Simulation summary

compound  symmetry  theory  result
Y4As3Te  Pmmm  r2SCAN meta-GGA  density of states within about 0.4 eV of the Fermi level 0.237 states/eV per atom
Al2C2Hf3V  P3m1  DFT (PBEsol)  density of states within about 0.4 eV of the Fermi level 0.445 states/eV per atom
Hf2S6Se2SnTi  Cm  rev-vdW-DF2  density of states within about 0.4 eV of the Fermi level 0.205 states/eV per atom; energy of mixing from HfTiS3Se and HfSnS3Se in the Pm structure 16.53 meV/atom
CrPTa  P-62m  rSCAN  density of states within about 0.4 eV of the Fermi level 0.670 states/eV per atom; largest spin moment on one atom 0.000 μB